Calculated properties

We ran HSE06 with spin–orbit coupling on the CdTe/MgTe heterojunction (substrate: CdTe(110)) and found that its electron barrier from the first layer into the second is 0.954 eV, its hole barrier from the first layer into the second is 0.671 eV, its calculated first layer's gap is 1.266 eV and its calculated second layer's gap is 2.891 eV.
We ran HSE06 with spin–orbit coupling on In0.1875Ga0.8125P0.25Sb0.75/InAs0.875P0.125 on GaSb(001) and found that its electron barrier from the first layer into the second is -0.570 eV, its hole barrier from the first layer into the second is 0.496 eV, its calculated first layer's gap is 0.419 eV and its calculated second layer's gap is 0.344 eV.
When the ZnSe/Hg0.0625Mg0.9375S heterojunction (substrate: ZnSe(110)) is calculated with HSE06 with spin–orbit coupling, the electron barrier from the first layer into the second is 0.160 eV, the hole barrier from the first layer into the second is 1.311 eV, the calculated first layer's gap is 2.323 eV and the calculated second layer's gap is 3.795 eV.
We ran HSE06 with spin–orbit coupling on the Zn0.875Cd0.125Se/Cd0.1875Mg0.8125S0.75Se0.25 heterojunction (substrate: GaAs(110)) and found that its electron barrier from the first layer into the second is 0.334 eV, its hole barrier from the first layer into the second is 1.023 eV, its calculated first layer's gap is 2.143 eV and its calculated second layer's gap is 3.499 eV.